Task: estimate the PET-OMat-S (machine-learned potential) result for CaGe$_2$ (I4/mmm).
Answer: volume per atom 22.6 Å³/atom